Computed values

MgO (space group Fm-3m), B on Mg's site next to Li on Mg's site, charge -1, spin 1/2, about Cs symmetry, nucleus: O with 1 B at 1.51 Å, 4 Mg at 2.07 to 2.33 Å and 1 Li at 2.13 Å, 1.51 Å from the atom with the most spin, mean of 2 alike by hybrid DFT (HSE06) => principal component of A(¹⁷O) with the smallest absolute value -54.2 MHz, principal component of A(¹⁷O) with the second-largest magnitude -54.8 MHz, ¹⁷O principal hyperfine coupling constant (largest in magnitude) -75.6 MHz, core spin-polarisation contribution to A_iso(¹⁷O) 3.67 MHz